RPBE on r2SCAN+rVV10 geometries gives a Pca2_1 Hf₀.₅Zr₀.₅O₂(001) ferroelectric capacitor with Si-terminated CoSi₂(001) electrodes under short-circuit boundary conditions (8 cation planes thick, ordered alloy, fluorite-type CoSi2 strained to fit the film, abrupt single-domain model, polarization counted from cubic fluorite, with 1/2 O added for each outermost cation at its top interface, polarized toward the top interface) (remark: not checked against measurements; the electrode is strained by up to 5.1%) an out-of-plane electric field in the film (negative if it opposes the polarization) of -2.1 MV/cm.
PBEsol ΔSCF on r2SCAN+rVV10 geometries predicts that an I atom (bonded to Ga; accepting an H bond from O; one of 3 alike) of intact adsorbed GaI3 on (101) face of alpha-cristobalite SiO₂ carrying 4.9 hydroxyls per square nanometre as single silanols (coverage 0.61 per nm²) (remark: its lab check passed, but had no case like this) has a core-level I 3d5/2 binding energy (from the vacuum level of the adsorbate-free surface, calibrated to one measured line) of 625.60 eV.
r²SCAN predicts that Si3Ge (P-4m2) with Zn on 2.08% of the Si sites (7.5×10²⁰ cm⁻³) (ordered alloy, periodic array of neutral dopants, site beside 2 Si and 2 Ge, at the undoped r2SCAN lattice, site symmetry mm2) (remark: not checked against measurements; another form is close in energy, and other methods may prefer it) has a lattice strain along c if the cell were freed of 0.143 %, a lattice strain perpendicular to c if the cell were freed of -0.005 %, a linear lattice strain per dopant density of 0.59 Å³ and a calculated change in the band gap from the dopants' lattice strain alone of -0.004 eV.
HSE06 on r2SCAN+rVV10 geometries predicts that Pca2₁ Hf₀.₅Zr₀.₅O₂ with an uncompensated oxygen-vacancy concentration of 1.56% of the O sublattice (clamped to the polar phase's (001) plane at +2% biaxial strain, in its own lowest orientation, one quasi-random Hf16Zr16O63 cell) (remark: not checked against measurements) has a highest filled level relative to the polar Pca21 film's (aligned at the anions) of -0.02 eV and a lowest empty level relative to the polar Pca21 film's (aligned at the anions) of -0.02 eV.
PBE0-D3(BJ) on r2SCAN+rVV10 geometries predicts that the reaction Si-H + H2S → Si-SH + H2 of one molecule with one Si-H bond in H₁₂Si₁₀₈ model of a-Si:H with 10% H (at one 1.5 Å bond picked as typical, with the attacked Si bonded to 1 H and 3 Si, and the leaving H to 1 Si) (remark: the same calculation in r2SCAN+rVV10 missed its lab check on reaction energies; a learned potential made the glass; some cells of the glass have a lower form) has a reaction energy (from the free gas and the empty glass, with the by-product removed to the gas, negative if favourable) of -0.35 eV.
rev-vdW-DF2 predicts that the reaction HfCpCl3(g) + Si2H6(g) → HfSi(s) + cyclo[CH(SiH3)CHCHCHCH](g) + 3 HCl(g) (remark: this method missed its lab check, putting depositions too far uphill) has an electronic reaction energy of 3.62 eV, a reaction free energy with each gas at 1 bar (200 °C) of 2.45 eV, a reaction free energy with each gas at 1 bar (300 °C) of 2.22 eV and a reaction free energy with each gas at 1 bar (400 °C) of 1.99 eV.
HSE06//r2SCAN+rVV10 gives H-covered GaAs(110) at a coverage of 17.7 H atoms/nm², starting from the clean surface (1.35 nm² cell) (remark: a rebuilt layer, which a real surface needn't reach; r2SCAN+rVV10 missed its lab check on level shifts) a highest occupied level of the slab's upper half (relative to vacuum) of -5.06 eV and a lowest unoccupied level of the slab's upper half (relative to vacuum) of -2.29 eV.
harmonic transition-state theory on RPBE//rev-vdW-DF2 gives the reaction Al(C2H5)2(EtCp)* → Al(C2H5)2* + (EtCp)* on Al-terminated Ni2Al3(10-11) (remark: an adsorbate's ring lies on the surface, and has nearly left its metal) a log10 of the forward rate constant in s⁻¹ (200 °C) of 12.9, a log10 of the forward rate constant in s⁻¹ (300 °C) of 12.9 and a log10 of the forward rate constant in s⁻¹ (400 °C) of 12.9.
r2SCAN+rVV10 predicts that acetylacetone (enol) adsorbed on AlN(10-10), with one NH2 on each top Al and one H on each top N (coverage 1.08 per nm², intact) (remark: at best metastable, as a reacted form is lower in r2SCAN+rVV10) has a net Bader charge on the adsorbate of -0.02 e and a vacuum level shift on adsorption of 0.28 eV.
PBEsol ΔSCF on r2SCAN+rVV10 geometries gives a surface Hf atom (bonded to 6 O, and to O of the adsorbate; 1.3 Å below the adsorbate-free surface's top heavy atom) beside intact adsorbed EtCOOH on pristine monoclinic HfO₂(-111) (coverage 0.76 per nm²) (remark: its lab check passed, but had no case like this; at best metastable, as a reacted form is lower; a bond of the surface opens; less sure for a transition metal in a compound) a core-level Hf 4f7/2 binding-energy shift (relative to the substrate's own line) of 0.08 eV.
r2SCAN+rVV10 on rev-vdW-DF2 geometries predicts that an ordered monolayer of the thiol C12H23F3S (R-SH → RS* + ½ H2, R = 12,12,12-trifluorododecyl) on bare (111)-oriented nickel surface (3.21 molecules per nm², 1 per cell) (remark: not checked against measurements; uncertain by about 0.2 μB) has a change in the ferromagnetic slab's spin moment on coating of -0.4 μB per molecule.
HSE06 (partly with r2SCAN force constants) + T-matrix and Boltzmann transport gives a Mn substitutional on Zn in indium gallium zinc oxide [No. 160] (ordered model, charge +1, 4 unpaired electrons, no free-carrier scattering, averaged over directions) (remark: the same calculation in r2SCAN missed its lab check on dopants that give free carriers; the defect's scattering is probably a little low; leaves out scattering by the defect's spin or reorientation; the real, disordered material conducts heat much less well) a lattice thermal conductivity at 300 K (1e17 defects/cm³) of 24.6 W/(m K), a lattice thermal conductivity at 300 K (1e18 defects/cm³) of 24.6 W/(m K), a lattice thermal conductivity at 300 K (1e19 defects/cm³) of 24.3 W/(m K), a lattice thermal conductivity at 300 K (1e20 defects/cm³) of 22.3 W/(m K) and a lattice thermal conductivity at 300 K (1e21 defects/cm³) of 15.3 W/(m K).